Calculated properties

Task: estimate the TM result for rhombohedral intermetallic W6Ag (10-11) (#148) (7.8-Å-thick slab).
Answer: work function Φ 4.34 eV

Task: estimate the r2SCAN result for a (110) film of NiSe (about 9 Å thick).
Answer: work function Φ 4.80 eV

Q: What does HSE06 give for trigonal intermetallic Ru5RhPt2 (11-20) (#156) (5.4-Å-thick slab)?
A: The work function Φ is 4.76 eV.

Experimentally, V2O3 (R-3c) has a work function of 4.9 eV (photoemission spectroscopy).
Task: estimate the HSE06 result for monoclinic vanadium oxide V2O3 (100) (#12) (5.0-Å-thick slab).
Answer: work function Φ 4.40 eV

Task: estimate the HSE06 result for orthorhombic intermetallic CaLaNiCu (110) (#38) (4.3-Å-thick slab).
Answer: work function Φ 2.61 eV

Q: What does LDA give for orthorhombic intermetallic TiCu2 (010) (#63) (11.3-Å-thick slab)?
A: The work function Φ is 4.78 eV.

Task: estimate the r2SCAN result for trigonal rhodium nickel telluride RhNi2Te6 (11-20) (#162) (6.7-Å-thick slab).
Answer: work function Φ 5.05 eV

Task: estimate the PBEsol result for tetragonal ScGeO (100) (#129) (9.2-Å-thick slab).
Answer: work function Φ 3.61 eV

Task: estimate the PBEsol result for the (10-10) surface of LaPdSn (P-62m) (6.6 Å film).
Answer: work function Φ 2.78 eV

Q: What does HISS give for cubic intermetallic MnFeNiGa (110) (#216) (6.0-Å-thick slab) (remark: doubtful)?
A: The work function Φ is 4.88 eV.

Q: What does vdW-DF-cx give for the (010) surface of WSi2C3 (Imm2) (19.1 Å film)?
A: The work function Φ is 5.39 eV.

Q: What does PBEsol+SOC give for a (001) surface slab of manganese aluminum germanide MnAl2Ge (~8 Å thick, indexed on the ordered crystal's axes)?
A: The work function Φ is 3.76 eV.